First-principles data

With r2SCAN on r2SCAN+rVV10 geometries, we obtain for reacted MgCp2 (split into C5H5Mg (on Ir) and C5H5 (on Ir)) on Ir(111) (clean surface) (θ = 0.98 nm⁻²) (remark: other products may be lower) an adsorbate-modified work function of 4.67 eV. Calculations on As on Si's site next to Ga on Si's site in α-quartz SiO2 in P3221 (in its lowest form at each charge) with HSE06 hybrid DFT (remark: the pair may not be bound; not checked against measurements) yield a formation enthalpy change ΔH$_{f}$ of the defect (q = -2, E$_{F}$ = E$_{VBM}$) at -1.5% hydrostatic volumetric strain of 75 meV, a formation enthalpy change ΔH$_{f}$ of the defect (q = -2, E$_{F}$ = E$_{VBM}$) at +1.5% hydrostatic volumetric strain of -73 meV, a ΔE$_{form}$ (-2% biaxial strain, (001) plane, q = -2, E$_{F}$ at VBM) of 121 meV, a ΔE$_{form}$ (+2% biaxial strain, (001) plane, q = -2, E$_{F}$ at VBM) of -126 meV, a formation energy at -1% strain under [100] uniaxial stress relative to the unstrained crystal, charge state -2, energetically most favourable orientation, Fermi level at the valence band maximum of 6 meV and a formation energy at +1% strain under [100] uniaxial stress relative to the unstrained crystal, charge state -2, energetically most favourable orientation, Fermi level at the valence band maximum of -60 meV. Calculations on fluorinated TiO$_{2}$(anatase)(001), 4.7 terminal F per nm², with 3.1 O per nm² replaced by 2 F each (surface area of 1.28 nm² per cell) with r2SCAN+rVV10 (remark: a rebuilt layer, which a real surface needn't reach) yield a modification-induced vacuum level shift, measured against the potential deep inside the slab of 0.25 eV. Calculations on a neutral Sb atom on As's site in bare GaAs(110) with an in-plane strain of −3.0% (A = 1.27 nm² per surface cell) with r2SCAN+rVV10 yield a mean Sb–host bond length ⟨d⟩ at a site in the outermost atomic layer of 2.60 angstrom, an average Sb–host bond length for Sb in the second atomic layer of 2.57 angstrom, a mean distance from Sb in the third atomic layer to its bonded host neighbours of 2.57 angstrom, a mean Sb-host bond length, fourth atomic layer of 2.54 angstrom and an average Sb–host bond length for Sb in the sixth atomic layer of 2.54 angstrom. With HSE06 hybrid DFT, we obtain for a B$_\text{N}$ center in cubic boron nitride (charge +3, spin 1/2, about C1 symmetry, nucleus: B with 3 N at 1.48 to 1.60 Å and 1 B at 1.67 Å, 1.67 Å from the atom with the most spin) (remark: this charge is never the stable one; in a test radical the isotropic part was over 25% off the all-electron value) an isotropic ¹¹B hyperfine coupling constant of 36.5 MHz and a ¹¹B anisotropic hyperfine constant b (A∥ = a + 2b) of 12.5 MHz. With B2GP-PLYP-D3(BJ)//ωB97X-D3(BJ), we obtain for the gas-phase ion-pair formation e⁻ + GeH2(NMe2)2 → GeH2(NMe2)⁻ + NMe2⁺ (rearranged) + e⁻ (remark: not checked against measurements) a reaction threshold energy from thermochemistry at 0 K of 7.32 eV. Calculations on the reaction Ni(dmap)2* + H* → Ni(dmap)* + Hdmap* on Ni/Si-terminated NiSi(111) precovered with 2.6 H per nm² (1.54 nm² cell, Hdmap: 1-dimethylamino-2-propanol, dmap: 1-dimethylamino-2-propoxide) with RPBE//rev-vdW-DF2 (remark: the barrier may be far too high, as the path may not begin at the reactant's lowest pose; the clean surface's value is doubtful; the barrier may be too low, as DFT didn't follow the whole path; the clean surface was searched harder than the layer; the clean surface's cell may differ in width) yield a transition-state destabilization relative to the clean surface, both energies referenced to the gas (positive = less stable) of 0.59 eV. With r2SCAN meta-GGA, we obtain for Ar migration by the interstitial mechanism in Cu2O in Pn-3m (path: the lowest for long-range travel, charge 0) (remark: an unconfirmed saddle; depends on the cell's size; not checked against measurements) a migration volume ΔV$_{m}$ = ∂E$_{m}$/∂P of -14.6 Å³, a strain derivative of the migration barrier for biaxial strain in the (001) plane (tensile positive), minimum over orientations of -45 meV/%, a dE_m/dε for in-plane biaxial strain, (001) plane (ε > 0 in tension, max. over orientations) of 75 meV/%, a lowest (signed) strain coefficient of the migration energy among orientations, under uniaxial tension along [110] of -67 meV/% and a largest (most positive) strain coefficient of the migration energy among orientations, under uniaxial tension along [110] of 48 meV/%.